## MgRh₂PdB in P4/mmm, point defect Rh_Mg×, 30-atom cell
HSE06 hybrid DFT results
near-Fermi-level density of states (DOS, window half-width ≈ 0.4 eV): 0.483 states/eV per atom

## MnRhSi in Pnma
r2SCAN meta-GGA results
a-axis length: 6.088 Å
lattice constant b: 3.821 Å
cell length c: 7.176 Å

## Cr₆IrRh in Pm3̄
SevenNet-l3i5 (machine-learned potential) results
enthalpy of mixing ΔH_mix from the Pm3̄n end members Cr₃Ir and Cr₃Rh: 1.112 meV atom⁻¹

## Au₅AgSb in P4/mmm
DFT (PBEsol) results
calculated energy band gap: 0.0 eV

## (110) Y₈Al surface in I4/mmm, 7.4 Å film
DFT (PBEsol) results
γ_surf: 1.1 J/m²

## Ag4CuIn3 in P3m1, neutral Ag vacancy (site 3 of 4), 32-atom cell, from the pure elements
PET-MAD-S 1.6 (machine-learned potential) results
remark: doubtful: the cells may differ in a second way, such as a distortion that only some of them made, so their differences needn't come from the stated change
formation enthalpy: 0.6 eV

## Ga₂AlAs₂Sb in P3m1, point defect Te_As (site 1 of 4), 1 in 12
DFT (PBEsol) results
remark: doubtful
ΔE_sub: 0.6 eV

## Cd₃HgZn₃S₇ in R3m, point defect Va_Zn× (site 1 of 3), 42-atom cell
HSE06 hybrid DFT results
remark: doubtful: the moment doesn't fit the electron count, so bands are partly filled on this k-mesh
calculated largest energy gap near the Fermi level: 1.278 eV
calculated energy gap between occupied and unoccupied states: 0.000 eV
total magnetic moment per cell: 1 Bohr magnetons
largest atomic spin magnetic moment: 0.414 Bohr magnetons